Calculated properties

According to GW (G0W0 from PBE), TeO3 [R-3c] (pressure: 15 GPa) has a calculated min. direct gap of 3.280 eV.
At the MACE-MPA-0 (machine-learned potential) level, TiHfLaNaO6 [F-43m] shows a volume of 12.8 Å^3/atom.
At the optB88-vdW level, Ge3SnTi2O9 [P4/mmm] shows a calculated min. direct gap of 2.173 eV.
At the PBE+D3(BJ) level, In4La3Ge [I4/mcm] ((110) in-plane biaxial strain of -0.75%) shows a near-Fermi-level density of states (DOS, window half-width ≈ 0.4 eV) of 0.572 states/eV per atom.
According to DFT (PBEsol), TiO2 [P4_2/nmc] has a calculated bandgap energy of 2.40 eV. In the lab, TiO2 (anatase, I41/amd) shows a band gap of 3.2 eV (bulk).
According to vdW-DF-C09, TaS4 [P4/mcc] has a calculated bandgap energy of 0.00 eV.
At the HSE06 hybrid DFT level, NaCl [P6_3/mmc] shows a calculated min. direct gap of 6.055 eV. In experiments on NaCl (Fm-3m), the band gap is 9.1 eV.
At the DFT (PBE) level, a two-dimensional crystal of ReVS4 (uniaxial strain of +4.5% parallel to the shortest primitive vector) shows a total energy per atom referenced to zero strain of 18.81 meV/atom and a σ2D (uniaxial, tensile positive) of 4.596 N/m.
According to DFT (PBE), ScMn2BiO6 [R3] (-2.4% biaxial strain in (0001), no Poisson relaxation) has a net magnetization of 0.80 μ_B/atom.
At the MACE-MPA-0+D3(BJ) (machine-learned potential) level, TaBiBa2O6 [R-3] shows a volume of 16.0 Å^3/atom.
At the DFT (PBEsol) level, Ti2PbSrO6 [P4/mmm] (+2.25% biaxial strain in (001), no Poisson relaxation) shows a lowest zone-center optical phonon frequency (negative if imaginary) of -216.6 1/cm.
At the WC level, FePd3 [Pmmm] shows a volume of 14.0 Å^3/atom.